MACE-MPA-0 (machine-learned potential) run on CaRuO4 in #141, biaxially strained by -2% in the (001) plane finished: strain energy Es = 4.462 meV atom⁻¹, average in-plane stress (tensile positive) = -2.447 GPa